Computed values

trigonal ZnMnCrTe₃ (space group P3m1) by r2SCAN+rVV10 -> density 6.13 g/cm^3, signed distance to the hull of all other phases (positive above) 41 meV/atom, cohesive energy 3.19 eV per atom, density of states at the Fermi level 0.15 per eV per atom
NiSc2O3(O2) (space group C2/c) by r2SCAN+U -> maximum local magnetic moment 1.68 μ_B, μ_0M_s 0.00 T, ferromagnetic stabilization energy relative to the lowest competing magnetic order -17 meV per magnetic atom
LaGeO2(PO4) (space group Pc) by r2SCAN+rVV10 -> calculated minimum direct energy gap 3.09 eV
ScCr2Co (space group P4mm) by r2SCAN meta-GGA -> volume per atom 14.4 Å³ per atom
orthorhombic Zn₃O₂ (space group Pmc2₁) by r2SCAN meta-GGA -> volume per atom 12.5 Å³ per atom
rock-salt PbSe (space group Fm-3m) by r2SCAN+rVV10 -> enthalpy of formation -0.67 eV per atom [expt.: formation enthalpy -99.6 kJ/mol]
orthorhombic AgFeO(SeO₃) (space group Pbca) by r2SCAN+U+rVV10 -> net magnetic moment μ 0.00 Bohr magnetons per atom
Li3Pd2Ga4 (space group P-3m1) by r2SCAN meta-GGA -> calculated energy gap 0.00 eV
ScHf(CN2)2N (space group P-1) by r2SCAN+rVV10 -> volume per atom 13.1 Å³ per atom
orthorhombic PtGaSi₂ (space group Cmcm) by r2SCAN meta-GGA -> enthalpy of formation -0.24 eV per atom
rhombohedral HfZr₃C₂ (space group R3̄m), compare: mixture by BEEF-vdW against the same mixture relaxed again -> formation energy from competing phases (BEEF-vdW) 4 meV/atom
NaAlO2 (space group P41212), (100) surface by r2SCAN+rVV10 -> ionization energy 5.03 eV